First-principles data

formula; symmetry; case; theory; remark; result
rhombohedral Al5 Mo1; R-3c, no. 167; randomly located molybdenum vacancy defects (V_Mo), Mo-site fraction 38%, overall site fraction 6.2/100; PBEsol; -; "density 3.53 g/cm³; volume change from the perfect crystal with as many sites (uncertain by 0.5 points or more) 0.7 %"
a-SiO2 with a surface OH coverage of 4.1 per nm²; -; "reaction [C4H9O3P]H* + Hf(NMe2)4 → [C4H9O3P]Hf(NMe2)3* + HNMe2 (Hf(NMe2)4 = tetrakis(dimethylamido)hafnium) at a full inhibitor layer of butylphosphonic acid (bound by BuPO3H2 + OH* → PC4H10O3* + H2O; 3.4 per nm²), surface cell area 1.45 nm², p = 10 Pa"; transition-state theory on HSE06-D3(BJ)//r2SCAN+rVV10; "not checked against measurements; a chelated product may be lower; from a constrained structure, not a true saddle; one patch of a glass that a learned potential made; the slab has a lower form; the top may be a constrained point on the way into the layer; with estimated vibrations"; "log10 of the net rate per site in s⁻¹, ignoring competing reactions (150 °C) -1.8; log10 of the net rate per site in s⁻¹, ignoring competing reactions (250 °C) -2.4; log10 of the net rate per site in s⁻¹, ignoring competing reactions (350 °C) -2.8"
the reaction TiF4* + AlH2* → AlH2F* + TiF3* on Al-terminated Al3Ti(110); -; -; harmonic transition-state theory on RPBE//rev-vdW-DF2; the saddle has no imaginary mode on a rigid slab; "log10 of the forward rate constant in s⁻¹ (200 °C, per site at unit coverages) 7.1; log10 of the forward rate constant in s⁻¹ (300 °C, per site at unit coverages) 8.1; log10 of the forward rate constant in s⁻¹ (400 °C, per site at unit coverages) 8.8; log10 of the backward rate constant in s⁻¹ (300 °C, per site at unit coverages) 10.9"
polar orthorhombic (Pca21) ZrO2 with Se on 6.25% of the anion sites; -; stress-free, Zr32O60Se4 cell, single domain, axis 1 the long one and 3 along the polarization as counted from fluorite; r2SCAN+rVV10; not checked against measurements; "elastic constant C11 358 GPa; elastic constant C22 354 GPa; elastic constant C33 283 GPa; elastic constant C23 111 GPa; elastic constant C13 105 GPa; elastic constant C12 143 GPa"